crystal	symmetry	system	functional	remark	result
HgCu₂SiTe₃S	Cm, No. 8	-	r2SCAN+rVV10	-	field gradient Vzz (Hg) 19.3 ×10²¹ V/m²; field gradient's asymmetry (Hg) 0.54
Be₂SrN₂	I4/mcm, No. 140	Eu at the Sr position, growth conditions most conducive to defect formation	r2SCAN with HSE06 band edges	-	formation energy with Fermi level at valence band top (charge 0) 0.04 eV
BaAuS6	P-1	-	r2SCAN+rVV10	-	quadrupole coupling size (Au) 369 MHz; highest NQR line (Au) 188 MHz
VRbP₂S₇	C2, No. 5	-	r2SCAN+rVV10	-	rms displacement along one axis at 0 K (Rb) 0.064 Å; rms displacement along one axis at 0 K (V) 0.049 Å; rms displacement along one axis at 0 K (P) 0.049 Å; rms displacement along one axis at 0 K (S) 0.059 Å
LaIr6Ge6	P6/mmm	-	DFT-r2SCAN	-	quadrupole coupling size (Ir) 129 MHz; highest NQR line (Ir) 64.8 MHz
Sr3Au2In7	R-3m	197Au Mössbauer spectrum	DFT-r2SCAN	-	quadrupole splitting (Au) -1.08 mm/s; field gradient Vzz (Au) -10.2 ×10²¹ V/m²; field gradient's asymmetry (Au) 0.00
RhCoLaP₂	I4̄m2, No. 119	-	r2SCAN + SOC	-	magnetic anisotropy constant 0.18 MJ/m³; magnetic anisotropy energy 0.095 meV per magnetic atom
RbKAuSb	Ama2	197Au Mössbauer spectrum	r2SCAN+rVV10	-	quadrupole splitting (Au) -5.20 mm/s; field gradient Vzz (Au) -49.1 ×10²¹ V/m²; field gradient's asymmetry (Au) 0.01
OsMnRaO₆	C2, No. 5	-	r2SCAN+U	-	field gradient Vzz (Os) -19.3 ×10²¹ V/m²; field gradient's asymmetry (Os) 0.19; quadrupole coupling size (Os) 400 MHz; highest NQR line (Os) 201 MHz
PtIrY₂C	P4/mmm, No. 123	-	DFT-r2SCAN	-	field gradient Vzz (Ir) -78.2 ×10²¹ V/m²; field gradient's asymmetry (Ir) 0.00; quadrupole coupling size (Ir) 1542 MHz; highest NQR line (Ir) 771 MHz
Pd₇B₃	P6₃mc, No. 186	-	DFT-r2SCAN	-	lowest plasmon 20.01 eV; width of hyperbolic range 0.00 eV
In₆AuLa	P4/mmm, No. 123	recoil-free γ-ray resonance absorption by gold-197	DFT-r2SCAN	-	quadrupole splitting (Au) 0.62 mm/s; field gradient Vzz (Au) 5.87 ×10²¹ V/m²; field gradient's asymmetry (Au) 0.00
V₂YGdO₈	I4̄m2, No. 119	-	r2SCAN + SOC	-	orbital moments (spins along c, Gd) 0.014 μB; orbital moments (spins along a, Gd) 0.014 μB
SrSn₂As₂(0001)/BiF₃(100) stack	-	-	r2SCAN+rVV10 with HSE06 band edges	this method failed a lab check: a barrier's change between two metals on one substrate	electron barrier 0.79 eV
AuRbI₂Br₆	P1̄, No. 2	-	r2SCAN+rVV10	-	field gradient Vzz (Au) -6.41 ×10²¹ V/m²; field gradient's asymmetry (Au) 0.45
VPO₄F	C2/c, No. 15	-	r2SCAN+U	-	rms displacement along one axis at 298 K (V) 0.068 Å; rms displacement along one axis at 298 K (P) 0.067 Å; rms displacement along one axis at 298 K (O) 0.091 Å; rms displacement along one axis at 298 K (F) 0.097 Å